First-principles data

PBEsol on r2SCAN geometries predicts that dissolved Na in Pd₂Si [P6̄2m] (rich limits set by the pure elements or spontaneous vacancies, ignoring other compounds) (remark: the same calculation in r2SCAN missed its lab check) has an activation energy for Pd-vacancy-mediated diffusion at equilibrium under Pd-rich conditions, referenced to the most stable site of 3.95 eV and an equilibrium Ea for Pd-vacancy-assisted diffusion from the ground-state site, Si-rich of 1.81 eV.